Computed values

Crystal & Space group & Theory & Electronic DOS in a window of about ±0.4 eV centered on the Fermi energy [states/eV per atom] \\
\hline
titanium chromium molybdenum nitride Ti2CrMo3N6 & P-31m & GGA-PBE & 0.389 \\